First-principles data

tetragonal C9H20Br5N (I-4) was studied in r2SCAN and r2SCAN+rVV10, where its highest polar longitudinal optical phonon frequency equals 3138 cm⁻¹.
Ca2CoSbO6 (P21/c) was studied in r2SCAN+U and HSE06, where its highest polar longitudinal optical phonon frequency equals 738 cm⁻¹.
monoclinic Cu2HgSiTeS3 (Cm) was studied in DFT (r2SCAN), where its highest polar longitudinal optical phonon frequency equals 497 cm⁻¹.
hexagonal Na6MnTe4 (sodium manganese telluride) (P63mc) was studied in r2SCAN+rVV10 and HSE06, where its highest polar longitudinal optical phonon frequency equals 221 cm⁻¹.
Within r2SCAN+U and HSE06, rhombohedral ZnMnIn2O6 (zinc manganese indium oxide) (R3) is found to have a highest polar longitudinal optical phonon frequency of 670 cm⁻¹.
monoclinic Y2O2(SO4) (yttrium oxysulphate) (C2/c) was studied in DFT (r2SCAN), where its highest polar longitudinal optical phonon frequency equals 1240 cm⁻¹.
tetragonal Sr2Cu3O4Cl2 (I4/mmm) was studied in PBEsol+U, where its highest polar longitudinal optical phonon frequency equals 646 cm⁻¹.
monoclinic Ba6Te5S (C2/m) was studied in r2SCAN and r2SCAN+rVV10, where its highest polar longitudinal optical phonon frequency equals 175 cm⁻¹.
Within r2SCAN and r2SCAN+rVV10, tetragonal Mg2CdZnSe4 (magnesium cadmium zinc selenide) (I-42m) is found to have a highest polar longitudinal optical phonon frequency of 334 cm⁻¹.
BaYSi4N7 (P63mc) was studied in DFT (r2SCAN), where its highest polar longitudinal optical phonon frequency equals 1055 cm⁻¹.
double perovskite Sr2InSbO6 was studied in DFT (r2SCAN), where its highest polar longitudinal optical phonon frequency equals 726 cm⁻¹.
Within PBEsol+U, CuV3O8 (P-1) is found to have a highest polar longitudinal optical phonon frequency of 984 cm⁻¹.
LaTaON2 (P21/c) was studied in DFT (r2SCAN), where its highest polar longitudinal optical phonon frequency equals 940 cm⁻¹.
Within r2SCAN and r2SCAN+rVV10, spinel MgSc2Te4 is found to have a highest polar longitudinal optical phonon frequency of 276 cm⁻¹.
BaTe3 (P-421m) was studied in r2SCAN and r2SCAN+rVV10, where its highest polar longitudinal optical phonon frequency equals 167 cm⁻¹.
monoclinic PrAs2 (praseodymium diarsenide) (P21/c) was studied in DFT (r2SCAN), where its highest polar longitudinal optical phonon frequency equals 231 cm⁻¹.
Within r2SCAN+U+rVV10 and HSE06, triclinic WCl4 (tungsten(IV) chloride) (P-1) is found to have a highest polar longitudinal optical phonon frequency of 395 cm⁻¹.
wurtzite-stannite Cu2HgGeS4 (Pmn21) was studied in DFT (r2SCAN), where its highest polar longitudinal optical phonon frequency equals 392 cm⁻¹.
hexagonal BaSb (barium antimonide) (P-6m2) was studied in r2SCAN and r2SCAN+rVV10, where its highest polar longitudinal optical phonon frequency equals 145 cm⁻¹.
Within r2SCAN+U and HSE06, tetragonal Fe2HfF8 (iron hafnium fluoride) (I-42m) is found to have a highest polar longitudinal optical phonon frequency of 598 cm⁻¹.
monoclinic CoSeO3·2H2O (P21/c) was studied in r2SCAN+U and HSE06, where its highest polar longitudinal optical phonon frequency equals 3577 cm⁻¹.
Within r2SCAN+U, rhombohedral Ca2NiTiO6 (calcium nickel titanium oxide) (R-3) is found to have a highest polar longitudinal optical phonon frequency of 739 cm⁻¹.
Within r2SCAN and r2SCAN+rVV10, hexagonal K4Au6S5 (potassium gold sulfide) (P-62c) is found to have a highest polar longitudinal optical phonon frequency of 350 cm⁻¹.
triclinic AgTeS (P1) was studied in r2SCAN and r2SCAN+rVV10, where its highest polar longitudinal optical phonon frequency equals 276 cm⁻¹.
tetragonal Zr2TiPd4Sb4 (zirconium titanium palladium antimonide) (I-42m) was studied in DFT (r2SCAN), where its highest polar longitudinal optical phonon frequency equals 238 cm⁻¹.
LiBaF3 (Pm-3m) was studied in DFT (r2SCAN), where its highest polar longitudinal optical phonon frequency equals 501 cm⁻¹.
CaLa3Co2O8 (Cm) was studied in r2SCAN+U and HSE06, where its highest polar longitudinal optical phonon frequency equals 711 cm⁻¹.
Within r2SCAN+U and HSE06, tetragonal PdVO4 (palladium vanadium oxide) (I41md) is found to have a highest polar longitudinal optical phonon frequency of 735 cm⁻¹.
Within r2SCAN and r2SCAN+rVV10, triclinic K2CdSb(SH)S3 (P-1) is found to have a highest polar longitudinal optical phonon frequency of 2617 cm⁻¹.
rhombohedral Ba7Sn(BO3)6 (R-3) was studied in DFT (r2SCAN), where its highest polar longitudinal optical phonon frequency equals 1345 cm⁻¹.
orthorhombic Co3VSe2S2 (Cmm2) was studied in r2SCAN and HSE06, where its highest polar longitudinal optical phonon frequency equals 426 cm⁻¹.
orthorhombic AuAsSe (Pca21) was studied in r2SCAN and r2SCAN+rVV10, where its highest polar longitudinal optical phonon frequency equals 261 cm⁻¹.